DFT results

Crystal & Space group & System & Theory & Remark & Result \\
\hline
Ga$_2$AlN$_2$As & Imm2, orthorhombic & In$_\text{Al}$ defect, 1 out of 5 & HISS & - & density of states within about 0.4 eV of the Fermi energy 0.031 states/eV per atom \\
Pd$_2$Al & Pnma, orthorhombic & Mn$_\text{Al}$ defect, 1 out of 8 & DFT-PBEsol & - & density of states within about 0.4 eV of the Fermi energy 0.372 states/eV per atom; spin polarization near the Fermi level 0.97 %; net spin magnetisation per cell 4.302 μB; maximum local spin moment 3.858 μB \\
TiCuAl6 & P4/mmm & - & SG4 & - & density of states within about 0.4 eV of the Fermi energy 0.514 states/eV per atom \\
Nb$_2$Te & P4/nmm, tetragonal & S$_\text{Te}$ defect, 1 out of 8 & r2SCAN+SOC & doubtful: it includes the strain energy of another functional's geometry & energy of substitution -1.4 eV \\
NbInS$_2$(11$\bar{2}$0) slab & P$\bar{6}$m2, hexagonal & film thickness 9.8 Å & DFT-PBEsol & - & vacuum work function 4.2 eV \\
Pb$_3$S$_2$Se(010) slab & C2/c, monoclinic & film thickness 6.3 Å & DFT-r2SCAN & - & vacuum work function 4.4 eV \\
CoAgAl$_2$(11$\bar{2}$0) slab & P$\bar{3}$m1, trigonal & film thickness 8.5 Å & DFT-HSE06 & - & vacuum work function 4.3 eV \\
Pt$_2$B & P6$_3$/mmc, hexagonal & Ir$_\text{Pt}$ defect, 1 out of 16 & DFT-HSE06 & - & density of states within about 0.4 eV of the Fermi energy 0.381 states/eV per atom \\